With r2SCAN, we obtain for the neutral v<sub>Si</sub> defect in beta-erbium pyrosilicate (μ_Si at the Si-rich limit) a ΔM<sub>tot</sub> (excluding 4f moments) of 0.0 μB.